According to r²SCAN+rVV10, the ligand transfer F* + SiCl4 → Cl* + SiFCl3, which hands Cl to a top Hf atom (originally bonded to 6 F; already with 2 Cl in place of as many F) on HfF4(100) (1.52 nm² cell) (remark: other bonds change too) has a bond length of the newly formed Cl–Hf bond in the product state of 2.37 angstrom.